compound  symmetry  theory  computed E_gap [eV]  experiment
As2S2Se  R3m  HSE06+D3(BJ)  1.01  As2S2Se (amorphous): optical gap = 1.79 eV (298 K, photon energy where absorption coefficient is about 8 cm-1, optical transmission)
GaGe3C3N  Pm  HSE06  2.88  -